| formula | case | theory | remark | result |
|---|---|---|---|---|
| bare AlN(10-10) | Hf atom (bonded to 4 Cl, and to 2 N of the surface) of intact adsorbed HfCl4, coverage 1.08 per nm² | r2SCAN on r2SCAN+rVV10 geometries | less sure, as electrons probably drifted into a level that the hole pulls down | Bader charge on Hf in the core-hole state, including the charge of the hole 2.30 e; adsorbate's uptake of Bader electrons in response to core ionisation (overstates the charge transfer) 0.63 |
| free-standing Hf0.5Zr0.5O2 slab (parent phase: tetragonal P42/nmc, orientation: (112), cation layers: 8) | indexed on a 3.6 × 3.6 × 5.2 Å cell, Hf and Zr in alternate planes, with 1 × (3 O replaced by 2 N) on each face per 37 Å² cell | r2SCAN+rVV10 | not checked against measurements; it may have no barrier to the lower form; only metastable; the k-mesh can miss a band edge | ionisation potential referenced to the higher of the two faces' vacuum levels 5.53 eV; ionisation energy I measured to the lower of the slab's two vacuum levels 5.45 eV; electron affinity of the surface with the higher vacuum level 1.81 eV; depth of the conduction band minimum below the lower of the two surface vacuum levels 1.73 eV; calculated band gap (counting any surface states) 3.72 eV |
| gaseous RuI(CO)2 | name: dicarbonyliodoruthenium | ωB97M-V//ωB97X-D3(BJ) | not checked against measurements | VIE 8.76 eV; adiabatic ionisation potential (AIP) 8.34 eV |
| the gas-phase ligand exchange ZrCl4 + AlH3 → ZrHCl3 + AlH2Cl | - | ωB97M-V//ωB97X-D3(BJ) | not checked against measurements | enthalpy of reaction at 298 K 31.6 kJ/mol; ΔG_rxn (100 °C, 1 bar) 21.1 kJ/mol; ΔG_rxn (200 °C, 1 bar) 18.0 kJ/mol; ΔG_rxn (300 °C, 1 bar) 14.8 kJ/mol; ΔG_rxn (400 °C, 1 bar) 11.6 kJ/mol |